{"compound": "Ba3Sr3NbO8", "space_group": "R-3m", "method": "r2SCAN", "heat of formation [eV per atom]": -2.88}
{"compound": "C15H15F3N4O2", "space_group": "P-1", "method": "r2SCAN+rVV10", "splitting of the top two valence bands [eV]": 0.04}
{"compound": "Tl2PdF5", "space_group": "P4/mmm", "method": "r2SCAN", "net spin moment [μB per atom]": 0.00}
{"compound": "KTl4F12", "space_group": "Im-3", "method": "r2SCAN", "shortest Tl–F distance [angstrom]": 2.20, "shortest K–F distance [angstrom]": 2.92}
{"compound": "C7H12NO5P", "space_group": "P-1", "method": "r2SCAN+rVV10", "m_h* (∥ a) [m_0]": 2.8, "hole effective mass at 10° from the b axis [m_0]": 47}
{"compound": "AgHg6F12", "space_group": "R-3", "method": "r2SCAN", "N(E_F) [per eV per atom]": 0.074}
{"compound": "CaSb", "space_group": "P-62m", "method": "r2SCAN+rVV10", "ω_p [eV]": 2.96, "root-mean-square Fermi velocity [×10⁵ m/s]": 7.37, "product of electrical resistivity ρ and carrier mean free path λ [×10⁻¹⁶ Ω m²]": 47.5, "ħω_p,min [eV]": 1.10, "maximum plasma frequency [eV]": 4.88, "ρ × λ (best axis) [×10⁻¹⁶ Ω m²]": 19.6}
{"compound": "InIBr", "space_group": "C2", "method": "HSE06", "calculated E_gap [eV]": 2.82}
{"compound": "Cu(NH3)Cl", "space_group": "I213", "method": "r2SCAN+rVV10", "energy above the hull (EAH) [meV atom⁻¹]": 50, "E_coh [eV per atom]": 3.41, "crystallographic density D_x [g/cc]": 2.73}
{"compound": "CsRb2VO4", "space_group": "Pmn21", "method": "r2SCAN", "band gap E_g neglecting spin-orbit coupling (r2SCAN) [eV]": 4.09}
{"compound": "U2Ni2In", "space_group": "P4/mbm", "method": "r2SCAN", "largest magnetic moment from the spin density integrated over an atomic sphere [μB]": 1.98, "stabilization energy of the best altermagnetic state over the best competing magnetic state [meV per magnetic atom]": -7.1}
{"compound": "CaY4S7", "space_group": "Cm", "method": "r2SCAN", "C11 [GPa]": 121, "C12 [GPa]": 43.0, "C13 [GPa]": 54.1, "C22 [GPa]": 157, "C23 [GPa]": 41.1, "C33 [GPa]": 119}
{"compound": "AgAl2", "space_group": "P3m1", "method": "r2SCAN", "R(450 nm) [%]": 77, "R(550 nm) [%]": 78, "R(633 nm) [%]": 80, "R(650 nm) [%]": 80}
{"compound": "Ho3GaS6", "space_group": "Cmc21", "method": "r2SCAN", "modulus of rigidity (G) [GPa]": 34.4, "Young's modulus E [GPa]": 89.1, "Poisson ratio": 0.29, "crystallographic density D_x [g/cc]": 5.59, "B [GPa]": 71.9, "elastic anisotropy (universal index)": 0.48}
{"compound": "Mg4GaGe3", "space_group": "Pmm2", "method": "r2SCAN", "V/N [A^3/atom]": 19.7}
{"compound": "SrCu3Sn2", "space_group": "C2/m", "method": "r2SCAN", "wavelength of the dip in reflectivity [nm]": 410, "R_min at the reflectivity dip [%]": 45}
{"compound": "C2H7BaO8P", "space_group": "P21/c", "method": "r2SCAN+rVV10", "K_0 [GPa]": 34}
{"compound": "CaZn2Ga2", "space_group": "I4/mmm", "method": "r2SCAN", "average interband ε₂ between 800 and 2500 nm": 15}
{"compound": "ordered Ba0.5Ca0.5Te", "space_group": "Pmmn", "method": "r2SCAN+rVV10", "V/N [A^3/atom]": 37.6}
{"compound": "anti-Ruddlesden–Popper Ba4As2O", "space_group": "I4/mmm", "method": "r2SCAN+rVV10", "C11 [GPa]": 91.1, "C12 [GPa]": 20.7, "C13 [GPa]": 24.0, "C33 [GPa]": 79.3, "C44 [GPa]": 19.7, "C66 [GPa]": 22.4}
{"compound": "Sc6CuSn2", "space_group": "P-62m", "method": "r2SCAN", "imaginary part of the interband dielectric function at 3 eV": 9.6, "imaginary part of the interband dielectric function at 5 eV": 7.1}
{"compound": "Mo2Pd5Pt5", "space_group": "C2/m", "method": "r2SCAN", "average interband ε₂ between 800 and 2500 nm": 80}
{"compound": "Ba2Np3Se8", "space_group": "C2/m", "method": "r2SCAN+rVV10", "magnitude of the Np spin magnetic moment with spin-orbit coupling [μB]": 2.87}
{"compound": "Y3Mg3PtCuZn", "space_group": "P-6", "method": "r2SCAN", "remark": "metallic, and in good metals electrons carry most of the heat", "Pugh's ductility index (B/G)": 2.45, "longitudinal acoustic velocity [km s⁻¹]": 4.27, "shear wave velocity [km s⁻¹]": 2.20, "average sound velocity [km s⁻¹]": 2.46, "Debye temperature [K]": 262, "κ_L,min [W m⁻¹ K⁻¹]": 0.62}